PdAu (R-3m) (-1% biaxial strain in the (10-10) plane) was studied in GGA-PBEsol, where its length of lattice vector a equals 2.836 angstrom, its c-axis lattice parameter equals 13.59 angstrom, its density equals 16.15 g/cc, its average nearest-neighbor distance ⟨d_NN⟩ equals 2.787 angstrom, its shortest Au–X distance (X in the first shell) equals 2.787 angstrom and its longest Au–neighbour distance in the first coordination sphere equals 2.836 angstrom.